Nb2Ni3Al (P6_3/mmc); r2SCAN; shear modulus G 95.5 GPa; Young's modulus 247 GPa; Poisson's coefficient ν 0.29; density ρ 8.06 g/cc; hydrostatic bulk modulus 197 GPa; elastic anisotropy (universal index) 0.05
PtTiF6 (C2/m); r2SCAN+rVV10; hole effective mass m_h* at 10° to the [101] axis 3.9 mₑ; effective mass of holes at 22° to the c-axis 23 mₑ; b-axis hole mass m_h,b 23 mₑ
germanium selenide (GeSe) (I4/m); r2SCAN+rVV10 shifted to the HSE06 gap; calculated blueshift of the absorption onset from the bandgap 0.24 eV; energy at which direct absorption first reaches 10 per micrometre 1.76 eV; limiting efficiency of a 0.5-micrometre-thick solar cell based on the direct absorption spectrum 24.9 %
ScRh2In (P4/mmm); r2SCAN; reflectivity (450 nm) 52 %; reflectivity (550 nm) 53 %; reflectivity (633 nm) 52 %; reflectivity (650 nm) 53 %
SrPtN (P42/mmc); r2SCAN (remark: metallic, and in good metals electrons carry most of the heat); B/G ratio 2.22; longitudinal sound velocity 4.46 km/s; transverse acoustic velocity 2.37 km/s; average elastic wave velocity v_m 2.64 km/s; Debye temperature θ_D 296 K; minimum phonon thermal conductivity 0.72 W/(m·K)
indium arsenide (InAs) (P4_2/mnm); r2SCAN; band gap E_g neglecting spin-orbit coupling (r2SCAN) 0.28 eV [experimental value: InAs (sphalerite, F-43m): band gap 0.36 eV (at Γ)]
HfBe (Cmcm); r2SCAN; single-crystal elastic constant C11 170 GPa; single-crystal elastic constant C12 94.0 GPa; single-crystal elastic constant C13 88.4 GPa; single-crystal elastic constant C22 219 GPa; single-crystal elastic constant C23 68.0 GPa; single-crystal elastic constant C33 212 GPa
ordered Rb0.5K1.5ZnPb (Pm); r2SCAN shifted to the HSE06 gap; refractive index at 589 nm for light polarized at 26° to a 2.85; refractive index along the b axis at 589 nm 4.54; refractive index at 589 nm at 43° to the c axis 5.21
Sr2Pd4P3 (I-4m2); r2SCAN; energy width ΔE of the hyperbolic window 0.00 eV; average interband ε₂ between 800 and 2500 nm 22
Hf2FeCo (Fm-3m); r2SCAN; number of electrons in occupied 5d states per Hf atom 3.1; Hf 5d-band center vs. E_F (occupied states) -2.40 eV; number of electrons in occupied 3d states per Fe atom 6.9; Fe 3d-band center vs. E_F (occupied states) -1.53 eV; number of electrons in occupied 3d states per Co atom 7.8; Co 3d-band center vs. E_F (occupied states) -2.24 eV
LaPt2Sn (P63/mmc); r2SCAN; unscreened free-electron (Drude) plasma energy 5.29 eV; smallest principal Drude plasma energy ħω_p 4.36 eV; lowest plasmon energy ħω_pl 12.56 eV; plasmonic figure of merit −ε′/ε″ at 633 nm 0.24; percentage of solar radiation absorbed by an opaque slab 43 %; daylight transmittance of a 10 nm film 46 %
ScZnGaAl (Pmmm); r2SCAN; absorption cross section per particle volume (C_abs/V) for a small sphere immersed in water, 400 to 700 nm 11 μm²/μm³; absorption cross section per particle volume (C_abs/V) for a small sphere immersed in water, 700 to 1350 nm 5.4 μm²/μm³
Y6P2TeSe3 (C2/m); r2SCAN; number of electrons in occupied 4d states per Y atom 2.1; number of electrons in occupied 3p states per P atom 3.9; P 3p-band center vs. E_F (occupied states) -3.59 eV; number of electrons in occupied 5s states per Te atom 1.6; Te 5s-band center vs. E_F (occupied states) -12.95 eV; number of electrons in occupied 5p states per Te atom 4.5
C18H13BrS (P-1); r2SCAN; band gap E_g neglecting spin-orbit coupling (r2SCAN) 2.65 eV
PtAlSe4 (P2/m); r2SCAN+rVV10; average QTAIM atomic volume of Pt 17.6 Å³; average QTAIM atomic volume of Al 5.5 Å³; average QTAIM atomic volume of Se 26.9 Å³
Cu2Au8Ga (C2/m); r2SCAN; average QTAIM atomic volume of Cu 11.1 Å³; average QTAIM atomic volume of Au 18.2 Å³; average QTAIM atomic volume of Ga 12.7 Å³
LaIr2As2 (P4/nmm); r2SCAN; average partial charge on lanthanum by Bader partitioning 1.61 e; average partial charge on iridium by Bader partitioning -0.72 e; average partial charge on arsenic by Bader partitioning -0.08 e
Y3Pt4Si2 (C2/m); r2SCAN; ε′(633 nm) -4.4; dielectric loss factor ε″ at 633 nm wavelength 12
ScHfIr (Pnma); r2SCAN; atomic volume 20.0 Å³ per atom
MnGaMoO6 (P4_2nm); r2SCAN+U; average partial charge on manganese by Bader partitioning 2.05 e; average partial charge on gallium by Bader partitioning 2.05 e; average partial charge on molybdenum by Bader partitioning 2.72 e; average partial charge on oxygen by Bader partitioning -1.14 e
BaLaCu2O5 (P4/mmm); r2SCAN; B/G ratio 2.07; longitudinal sound velocity 5.77 km/s; transverse acoustic velocity 3.13 km/s; average elastic wave velocity v_m 3.49 km/s; Debye temperature θ_D 440 K; minimum phonon thermal conductivity 1.2 W/(m·K)
C12H25Cl3CuN4 (R3); r2SCAN+rVV10; effective mass of electrons 15.00 mₑ
Mn3Pd12Ag (P4/mmm); r2SCAN; magnetic moment 0.00 μB/atom
RbY(SeO4)2 (P-3m1); r2SCAN; electric field gradient V_zz at Rb -0.35 ×10²¹ V/m²; electric field gradient asymmetry η at the rubidium nucleus 0.00; size of the Rb NMR quadrupolar coupling C_Q 1.12 MHz; highest NQR transition frequency for Rb 0.562 MHz; electric field gradient V_zz at Y -1.49 ×10²¹ V/m²; electric field gradient asymmetry η at the yttrium nucleus 0.00
BaY2Zn3 (P4/mmm); r2SCAN; atomic volume 25.6 Å³ per atom
YCuW2O8 (P-1); r2SCAN; B/G ratio 1.98; longitudinal sound velocity 4.84 km/s; transverse acoustic velocity 2.66 km/s; average elastic wave velocity v_m 2.97 km/s; Debye temperature θ_D 377 K; minimum phonon thermal conductivity 1.0 W/(m·K)
Mn4Pd5Ag (Pmmm); r2SCAN; Fermi-level DOS projected onto Mn 3d orbitals (per eV per Mn atom) 0.096; Fermi-level DOS projected onto Pd 4d orbitals (per eV per Pd atom) 0.051; Fermi-level DOS projected onto Ag 4d orbitals (per eV per Ag atom) 0.038
La3AuZn2 (P4/mmm); r2SCAN; plasma energy 4.06 eV; square root of the mean-square Fermi velocity 4.79 ×10⁵ m/s; electrical resistivity times electron MFP 16.6 ×10⁻¹⁶ Ω m²; minimum plasma frequency 3.48 eV; largest principal value of ω_p 4.32 eV; electrical resistivity times electron mean free path (ρ·λ) for transport along the best axis 14.8 ×10⁻¹⁶ Ω m²
Cs4GeO4 (P-1); HSE06; calculated minimum direct band gap 3.81 eV; calculated band-gap energy (incl. SOC) 3.73 eV
Ho5Zr3Ni16As12 (P-62m); r2SCAN; number of electrons in occupied 5d states per Ho atom 2.3; number of electrons in occupied 4d states per Zr atom 3.3; Zr 4d-band center vs. E_F (occupied states) -3.14 eV; number of electrons in occupied 3d states per Ni atom 8.9; Ni 3d-band center vs. E_F (occupied states) -2.12 eV; number of electrons in occupied 4s states per As atom 1.5
Zr3Au4Ga2 (C2/m); r2SCAN; ΔE_f -0.62 eV atom⁻¹
CaVP4O12 (C2/c); r2SCAN+U; density-of-states mass of conduction electrons 0.34 mₑ; CB effective density of states at 300 K 4.9e+18 cm⁻³; CB1–CB2 separation within the CBM spin channel 0.47 eV; energy separation to the opposite-spin conduction band minimum 0.11 eV; valence-band hole effective mass 9.6 mₑ; m*_DOS,h 7.0 mₑ